Within MN12-SX, monoclinic C<sub>2</sub>N<sub>4</sub>O<sub>4</sub>Te<sub>3</sub> (space group C2/c, #15) (P = 3 GPa) is found to have a theoretical E<sub>g</sub> of 0.92 eV.
tetragonal ErLi<sub>2</sub>Au<sub>3</sub> (space group P4/mmm, #123) (in the LaLi<sub>2</sub>Au<sub>3</sub> lattice) was studied in HSEsol (remark: doubtful: the run may have ended in a false, metastable or unconverged electronic or spin state), where its density of states within about 0.2 eV of the Fermi energy equals 0.491 states/eV per atom, its spin polarization around the Fermi energy equals -49.18 % and its maximum site-projected spin moment equals 2.352 Bohr magnetons.
hexagonal MgPd<sub>3</sub> (space group P6<sub>3</sub>/mmc, #194) was studied in PET-OMat-S (machine-learned potential), where its average volume per atom equals 15.7 A^3/atom.
triclinic C<sub>10</sub>H<sub>18</sub>Br<sub>2</sub>N<sub>4</sub>S<sub>2</sub>Sn (space group P-1, #2) was studied in r2SCAN+D3(BJ) (remark: doubtful), where its harmonic mean of the directional hole effective masses equals 3.795 m0.